{"compound": "cubic BeB₇P₈", "space_group": "F4̄3m", "system": "spin-orbit: if heavy", "method": "DFT-r2SCAN", "line resistivity at 8 nm linewidth and 300 K (square cross-section, r2SCAN with any spin-orbit coupling correction) [uOhm cm]": 60.4, "density × phonon-limited electrical resistivity at 300 K [μΩ cm g/cm³]": 83.6}